Simulation summary

crystal & space group & case & functional & remark & result \\
\hline
cubic AlAs (aluminum arsenide) & F$\bar{4}$3m & struck As lattice atom, 46.9 eV PKA bonded to 4 Al, 144-atom supercell, 0 K, recoil along [-0.08 -1 -0.75], 33° from the direction to a bonded neighbor, impact parameter 0.6 Å relative to the As atom 4.0 Å ahead, single trajectory & HSE06 on r2SCAN geometries & not checked against measurements & energy stored in the relaxed damage 12.64 eV \\
GaSb & F-43m & recoiling Ga atom, bonded to 4 Sb, 144-atom cell at 0 K, kicked about 3° off [111], 3° from pointing at a bonded neighbour, on a line that passes 0.1 Å from the Sb atom 2.6 Å ahead, one trajectory after a recoil of 14.3 eV & r2SCAN & not checked against measurements & energy stored in the relaxed damage 4.07 eV \\
WS$_2$ (tungsten disulfide) & - & struck S lattice atom, 2H phase, PKA bonded to 3 W atoms, 150-atom cell at 0 K, r2SCAN+rVV10 lattice constants, PKA launched ~3° off [10$\bar{1}$0] and 65° from the vector to a bonded neighbour, aimed 1.4 Å wide of the W atom 3.7 Å in front & r2SCAN molecular dynamics & not checked against measurements & energy stored in the relaxed damage (after a recoil of 24.8 eV) 6.57 eV \\
AlF$_3$ (aluminum fluoride) & - & struck F lattice atom, α-AlF$_3$, CN 2 (Al), 176-atom box at 0 K, [-0.81 -0.19 1 0.1] recoil 79° from the nearest neighbour bond, impact parameter 0.8 Å on the F atom 3.3 Å away along the path & r2SCAN molecular dynamics & not checked against measurements; may depend on the cell's size, as an interstitial ended nearer an image of its vacancy & energy stored in the relaxed damage (after a recoil of 35.7 eV) 5.48 eV \\
ordered In$_{0.5}$Ga$_{0.5}$As & - & struck In lattice atom, CuAu-ordered zinc-blende lattice, recoiling atom coordinated by 4 As, 144-atom supercell at 0 K, launched along [1 0.68 -0.52] (62° from the nearest bonded neighbour), 1.3 Å impact parameter on the As atom 4.7 Å ahead, one trajectory, recoil energy 10.9 eV & RPBE on r2SCAN geometries & not checked against measurements & energy stored in the relaxed damage 4.04 eV \\